Crystal & Symmetry & System & Method & Result \\
\hline
Ge₂Ga₂Te₅ & P3̄m1 & +3% biaxial strain in the (0001) plane & rev-vdW-DF2 & cell parameter a 4.245 Å; lattice parameter c 15.89 Å; crystal density 6.179 g/cm³; mean nearest-neighbor separation 2.879 Å; shortest Ge–X distance (X in the first shell) 2.937 Å; longest Ge bond length in the first coordination shell 2.996 Å \\
Hf₂TiN₃ & P3̄m1 & -4.5% biaxial strain in the (0001) plane & DFT (PBEsol) & cell parameter a 2.988 Å; lattice parameter c 7.892 Å; crystal density 12.16 g/cm³; mean nearest-neighbor separation 2.154 Å; shortest Hf–X distance (X in the first shell) 2.196 Å; longest Hf bond length in the first coordination shell 2.205 Å \\
Mo₆C₅ & C2/m & +0.8% biaxial strain in the (001) plane & DFT (PBE) & cell parameter a 5.407 Å; unit cell dimension b 9.423 Å; lattice parameter c 5.297 Å; crystal density 8.324 g/cm³; mean nearest-neighbor separation 2.073 Å; shortest C–X distance (X in the first shell) 1.986 Å \\
Si2CSn & Pmm2 & at 9 GPa & DFT (PBE) & cell parameter a 3.152 Å; unit cell dimension b 3.883 Å; lattice parameter c 5.351 Å; crystal density 4.739 g/cm³; mean nearest-neighbor separation 2.064 Å; shortest C–X distance (X in the first shell) 1.877 Å \\
tungsten(VI) sulfide (WS₃) & P4/ncc & at 1.5 GPa & DFT (PBEsol) & cell parameter a 5.804 Å; lattice parameter c 10.50 Å; crystal density 5.257 g/cm³; mean nearest-neighbor separation 2.181 Å; shortest S–X distance (X in the first shell) 2.115 Å; longest S bond length in the first coordination shell 2.320 Å \\
La₂ScAlO₆ & I4/m & - & DFT (PBEsol) & cell parameter a 5.494 Å; lattice parameter c 7.852 Å; crystal density 6.246 g/cm³; mean nearest-neighbor separation 2.030 Å; shortest O–X distance (X in the first shell) 1.884 Å; longest O bond length in the first coordination shell 2.070 Å \\
Co₃NiSi₈ & I4/mmm & +1% biaxial strain in the (001) plane & DFT (PBE) & cell parameter a 5.441 Å; lattice parameter c 10.61 Å; crystal density 4.866 g/cm³; mean nearest-neighbor separation 2.331 Å; shortest Co–X distance (X in the first shell) 2.328 Å; longest Co bond length in the first coordination shell 2.331 Å \\
Ge₂SiC & P6̄m2 & - & rev-vdW-DF2 & cell parameter a 3.693 Å; lattice parameter c 6.813 Å; crystal density 3.826 g/cm³; mean nearest-neighbor separation 2.132 Å \\